First-principles data

## Co3FeB4 [No. 6], (012) surface plane
RPBE results
DFT-RPBE adsorption energy E_ads of O: -0.477 eV

## Mo2TaTi2 [No. 166], (11-20) surface plane
RPBE results
DFT-RPBE adsorption energy E_ads of O: -2.753 eV

## HfPtSi [Pnma], (210) surface
RPBE results
DFT-RPBE adsorption energy E_ads of O: -1.61 eV

## Ga3Co4Ge [No. 146], (21-31) surface plane
RPBE results
DFT-RPBE adsorption energy E_ads of O: 0.133 eV

## AlFe8 [No. 139], (110) surface plane
RPBE results
DFT-RPBE adsorption energy E_ads of O: -0.67 eV

## SnRh3Mg2 [No. 65], (131) surface plane
RPBE results
DFT-RPBE adsorption energy E_ads of O: -0.02 eV
RPBE-calculated adsorption energy E_ads for CO: -1.90 eV
energy of adsorption of O minus that of CO using the Hammer–Hansen–Nørskov revised PBE (RPBE) functional: 1.885 eV

## Al2NiGd [No. 63], (010) surface plane
RPBE results
DFT-RPBE adsorption energy E_ads of O: -2.42 eV

## CuZr2Sb3 [No. 11], (001) surface plane
RPBE results
DFT-RPBE adsorption energy E_ads of O: -0.31 eV
RPBE-calculated adsorption energy E_ads for CO: -0.72 eV
energy of adsorption of O minus that of CO using the Hammer–Hansen–Nørskov revised PBE (RPBE) functional: 0.42 eV

## L10 AgPd, (101) surface plane
RPBE results
DFT-RPBE adsorption energy E_ads of O: 1.75 eV

## SnGaV4C2 [No. 187], (0001) surface plane
RPBE results
DFT-RPBE adsorption energy E_ads of O: -1.027 eV

## ZrSb [No. 198], (201) surface plane, slab: large
RPBE results
DFT-RPBE adsorption energy E_ads of O: -2.27 eV

## MnAl2Si [P42/mnm], (111) surface, slab: large
RPBE results
DFT-RPBE adsorption energy E_ads of O: -1.46 eV